We ran ωB97M-V/SMD//B3LYP-D4 with 12 explicit outer waters on aqueous [CuI(H2O)3] (tetrahedral, singlet) and found that its summed IAO partial charge of the outer waters is 0.10 e.
We ran ωB97M-V/SMD//B3LYP-D4 with 12 explicit outer waters on aqueous [WOF5]⁻ (octahedral, singlet) and found that its summed IAO partial charge of the outer waters is -0.14 e.
We ran ωB97M-V/SMD//B3LYP-D4 with 12 explicit outer waters on [TiF2(OH)2(H2O)2] dissolved in water (octahedral, singlet) and found that its summed IAO partial charge of the outer waters is 0.28 e.
We ran ωB97M-V/SMD//B3LYP-D4 with 12 explicit outer waters on the aqueous species Fe(C2H3N)(H2O)5³⁺ (octahedral, sextet, ligand bound by 1 N; ligand, in any protonation state: acetonitrile) (remark: a structure keeps a stray imaginary mode) and found that its summed IAO partial charge of the outer waters is 0.92 e.
When aqueous-phase [TiCl(OH)4(H2O)]− (octahedral, singlet) is calculated with ωB97M-V/SMD//B3LYP-D4 with 12 explicit outer waters, the summed IAO partial charge of the outer waters is -0.23 e.
We ran ωB97M-V/SMD//B3LYP-D4 with 12 explicit outer waters on aqueous-phase [Hf(C6H5O7)(OH)2(H2O)2]− (capped octahedral, singlet, ligand bound by 1 alcohol O and 2 carboxyl O, protonated at carboxyl O; ligand, in any protonation state: citrate) and found that its summed IAO partial charge of the outer waters is -0.23 e.
We ran ωB97M-V/SMD//B3LYP-D4 with 12 explicit outer waters on the [RuF4(H2O)2]²⁻ anion in water (octahedral, singlet) and found that its summed IAO partial charge of the outer waters is -0.54 e.
We ran ωB97M-V/SMD//B3LYP-D4 with 12 explicit outer waters on aqueous-phase [MoO2Cl2(OH)(H2O)]− (octahedral, singlet) and found that its summed IAO partial charge of the outer waters is -0.05 e.
When the aqueous [Ce(C2HO4)(H2O)7]²⁺ ion (capped square antiprismatic, doublet, ligand bound by 2 carboxyl O, protonated at carboxyl O; ligand, in any protonation state: oxalate) is calculated with ωB97M-V/SMD//B3LYP-D4 with 12 explicit outer waters, the summed IAO partial charge of the outer waters is 0.52 e.
When the aqueous [Au(C3H4N2)(OH)(H2O)2]²⁺ ion (square planar, singlet, ligand bound by 1 ring N, protonated at ring N; ligand, in any protonation state: pyrazole) is calculated with ωB97M-V/SMD//B3LYP-D4 with 12 explicit outer waters, the summed IAO partial charge of the outer waters is 0.56 e.
When [VO(HO2)(O2)(H2O)2] dissolved in water (pentagonal bipyramidal, singlet, ligand bound by 3 O and 1 OH, protonated at coordinated O; ligand, in any protonation state: peroxide) is calculated with ωB97M-V/SMD//B3LYP-D4 with 12 explicit outer waters (remark: a species may have a lower form), the summed IAO partial charge of the outer waters is 0.29 e.
When aqueous-phase [MnCl4(H2O)2]− (octahedral, quintet) is calculated with ωB97M-V/SMD//B3LYP-D4 with 12 explicit outer waters, the summed IAO partial charge of the outer waters is -0.09 e.
We ran ωB97M-V/SMD//B3LYP-D4 with 12 explicit outer waters on the aqueous [Ru(NH3)4(OH)(H2O)]²⁺ ion (octahedral, doublet) and found that its summed IAO partial charge of the outer waters is 0.20 e.
When [Cu(H2NSO3)(H2O)3] dissolved in water (roughly tetrahedral, singlet, ligand bound by 1 amide N; ligand, in any protonation state: sulfamate) is calculated with ωB97M-V/SMD//B3LYP-D4 with 12 explicit outer waters, the summed IAO partial charge of the outer waters is 0.10 e.
When the aqueous [Ge(H2O)4]²⁺ ion (seesaw, singlet) is calculated with ωB97M-V/SMD//B3LYP-D4 with 12 explicit outer waters, the summed IAO partial charge of the outer waters is 0.69 e.
When the aqueous species Co(C6H5N3)(H2O)5³⁺ (octahedral, singlet, ligand bound by 1 ring N, protonated at ring N; ligand, in any protonation state: benzotriazole) is calculated with ωB97M-V/SMD//B3LYP-D4 with 12 explicit outer waters, the summed IAO partial charge of the outer waters is 0.89 e.
We ran ωB97M-V/SMD//B3LYP-D4 with 12 explicit outer waters on [BiF(OH)(H2O)3]⁺(aq) (square pyramidal, singlet) and found that its summed IAO partial charge of the outer waters is 0.29 e.
When aqueous [Ru(NH3)2(H2O)4]²⁺ (octahedral, singlet) is calculated with ωB97M-V/SMD//B3LYP-D4 with 12 explicit outer waters, the summed IAO partial charge of the outer waters is 0.46 e.
We ran ωB97M-V/SMD//B3LYP-D4 with 12 explicit outer waters on aqueous [Ru(C4H5NO4)(H2O)3]⁺ (octahedral, doublet, ligand bound by 1 amine N and 2 carboxyl O; ligand, in any protonation state: L-aspartate) and found that its summed IAO partial charge of the outer waters is 0.36 e.
When aqueous [CeF(H2O)7]³⁺ (square antiprismatic, singlet) is calculated with ωB97M-V/SMD//B3LYP-D4 with 12 explicit outer waters, the summed IAO partial charge of the outer waters is 0.83 e.
When aqueous [Bi(NH3)5(H2O)3]³⁺ (square antiprismatic, singlet) is calculated with ωB97M-V/SMD//B3LYP-D4 with 12 explicit outer waters, the summed IAO partial charge of the outer waters is 0.33 e.
We ran ωB97M-V/SMD//B3LYP-D4 with 12 explicit outer waters on aqueous-phase [RuO(O2)(OH)3]− (trigonal bipyramidal, triplet, ligand bound by 1 O; ligand, in any protonation state: peroxide) (remark: a ligand is largely a radical, so the oxidation state is only formal) and found that its summed IAO partial charge of the outer waters is -0.22 e.
When the [CoF4(H2O)2]²⁻ anion in water (octahedral, quartet) is calculated with ωB97M-V/SMD//B3LYP-D4 with 12 explicit outer waters, the summed IAO partial charge of the outer waters is -0.51 e.
We ran ωB97M-V/SMD//B3LYP-D4 with 12 explicit outer waters on [TiF3(H2O)3] dissolved in water (octahedral, doublet) and found that its summed IAO partial charge of the outer waters is 0.16 e.